{"compound": "theta-TaN", "system": "vacancy-mediated vanadium diffusion on the Ta sublattice, path: the lowest for long-range travel within one plane", "method": "DFT (PBEsol)", "remark": "not checked against measurements", "migration barrier at a hydrostatic volume change of -1.5% [eV]": 3.582, "migration barrier at a hydrostatic volume change of +1.5% [eV]": 3.379, "migration barrier at +2% biaxial strain in the (001) plane [eV]": 3.127, "migration barrier at -1% strain under uniaxial stress along [100] in the most favourable orientation [eV]": 3.427, "migration barrier at +1% strain under uniaxial stress along [100] in the most favourable orientation [eV]": 3.390}
{"compound": "alpha-Ta", "system": "v_Ta-mediated Co_Ta diffusion, path: the lowest for long-range travel", "method": "DFT (PBEsol)", "remark": "it may have changed its form; this method missed its lab check", "migration barrier at a hydrostatic volume change of -1.5% [eV]": 1.677, "migration barrier at -2% biaxial strain in the (110) plane in the most favourable orientation [eV]": 1.606}